Simulation summary

Q: What does a mean-field microkinetic model on rev-vdW-DF2 (worse than guessing on published processes) give for thermal ALD of W on W(110) from WOF4, then CO (doses: 10 Pa for 2 s then 100 Pa for 10 s, with 5 s purges) (remark: this model missed its lab check; saturation is unsure, as dense layers rebuild the surface; no growth of W, with solid C favoured; that may be false, as this functional puts deposition too far uphill)?
A: The net W growth per cycle (100 °C) is 0.00 atoms/nm², the net W growth per cycle (200 °C) is 0.00 atoms/nm², the net W growth per cycle (300 °C) is 0.00 atoms/nm² and the net W growth per cycle (400 °C) is 0.00 atoms/nm².